LAK gives Y2NS in P6_3/mmc a DOS within ~0.2 eV of EF of 0.350 states/eV per atom.
r²SCAN gives SrMgLa2 in Fm-3m an atomic volume of 37.0 Å³/atom.